Computed values

Compound, System, Method, Remark, Formation energy [eV]
rock-salt HfN, "neutral nitrogen vacancy defect (v_N), 32-atom cell, N-rich", DFT-PBEsol, doubtful, 3.38
hexagonal MoTe2, "neutral tellurium-on-molybdenum antisite (Te_Mo), under -2% of biaxial strain in the (0001) plane, 24-atom cell, Te-rich", rev-vdW-DF2, -, 2.74